Calculated properties

[MACE-MPA-0 (machine-learned potential)] IrPt3Si8 (space group Pm-3m): energy of formation = -0.45 eV per atom
[r²SCAN] Rb2KPdCl6 (space group I4/m): energy of formation = -1.58 eV per atom
[PET-OMAD-S (machine-learned potential)] ZrTiCu (space group Imma): energy of formation = -0.06 eV per atom
[TM] MgZn2Hg2Te5 (space group Imm2) (remark: doubtful: it includes the strain energy of another functional's geometry): energy of formation = -0.31 eV per atom
[GGA-PBEsol] Lu3ScTi2Co6 (space group Cm): energy of formation = -0.29 eV per atom
[HSE06] Au2Cu2SnSb (space group R3m): energy of formation = 0.04 eV per atom
[SevenNet-0 (machine-learned potential)] Ta4Nb7Mo (space group I4/mmm): energy of formation = -0.06 eV per atom
[r2SCAN+rVV10] CoCuPt8 (space group Cmmm): energy of formation = -0.06 eV per atom
[rev-vdW-DF2] Au2InAlS2Se2 (space group P1): energy of formation = -0.46 eV per atom
[HSE06] CoNi2InSb (space group P3m1) (remark: doubtful: it includes the strain energy of another functional's geometry): energy of formation = 0.09 eV per atom
[LDA] SrAg2Se2 (space group I4/mmm): energy of formation = -0.81 eV per atom
[HSE06] NbRu (space group Pmmn) (remark: doubtful: it includes the strain energy of another functional's geometry): energy of formation = 0.04 eV per atom
[MACE-MPA-0 (machine-learned potential)] SnPb5Si4Ge2 (space group Cm): energy of formation = 0.30 eV per atom
[GGA-PBEsol] Li4Sn2Se3STe2 (space group P1): energy of formation = -0.74 eV per atom
[vdW-DF] BaIr2BP (space group I4mm): energy of formation = -0.74 eV per atom
[TM] NaVOBr3Cl (space group P1) (remark: doubtful: it includes the strain energy of another functional's geometry): energy of formation = -1.48 eV per atom